Simulation summary

When the point defect Mo<sub>i</sub> in monoclinic hafnium(IV) oxide (P2<sub>1</sub>/c, monoclinic) (charge +2, spin 1, about Ci symmetry, nucleus: Hf with 7 O at 2.03 to 2.25 Å, 3.3 Å from the atom with the most spin, mean of 2 alike) is calculated with HSE06 (remark: hardly checked against measurements for such a metal; the ground state is unsure; the isotropic part lacks core polarization), the principal ¹⁷⁷Hf hyperfine value (smallest in size) is 1.98 MHz, the principal ¹⁷⁷Hf hyperfine value (middle in size) is 2.01 MHz and the principal ¹⁷⁷Hf hyperfine value (largest in size) is 2.34 MHz.